| Compound | Case | Method | Mean Ir–O(hydroxo) distance [angstrom] | Mean Ir–O(aqua) distance [angstrom] | Mean number of H-bonds donated by the solute to the outer waters | Mean number of hydrogen bonds donated to the solute by outer-shell water molecules |
|---|---|---|---|---|---|---|
| [Ir(OH)3(H2O)3](aq) | octahedral, singlet | B3LYP-D4/C-PCM with 12 explicit outer waters | 2.043 | 2.109 | 7.7 | 6.7 |